Computed values

## SnGe₂SeTe₂ in #156, (11-20) slab, thickness t = 4.2 Å
HSE06@PBE results
IP: 4.70 eV

## 3C-SiC in F-43m, (110) surface, 4.6 Å film, hydrogen-capped
PBE results
IP: 5.24 eV

## Ge2BiSbTe5 in Cm, (010) surface, 6.2 Å film
PBEsol results
IP: 4.53 eV

## ordered Ga₀.₅Al₀.₅N in #166, (11-20) slab, thickness t = 5.9 Å
PBEsol results
IP: 4.66 eV

## HfZr₂SnSe₈ in #12, 2D form, 2-layer slab
r2SCAN+rVV10 results
IP: 6.09 eV

## SnBiSbTe4 in R3m, sheet, 1 layer
rev-vdW-DF2 results
IP: 5.17 eV

## Ga₃PAsSb in #8, (0 1 0) slab, thickness t = 6.2 Å
r2SCAN+D3(BJ) results
IP: 5.19 eV

## WS2, neutral S-on-W antisite in a sheet, 36-atom cell
PBE results
IP: 5.27 eV

## β-HgS in F-43m, (110) surface, 12.5 Å film
PBEsol results
IP: 5.55 eV
experiment: HgS (phase not stated): ionisation energy 5.9 eV (photoelectric threshold)

## CrBr₃ (chromium(III) bromide), 2D form
r2SCAN results
IP: 7.04 eV

## BN in P-6m2, sheet, 2 layers
rVV10 results
remark: doubtful
IP: 5.89 eV

## LuF₃ (lutetium trifluoride) in #164, (10-10) slab, thickness t = 10.1 Å
PBE results
IP: 8.73 eV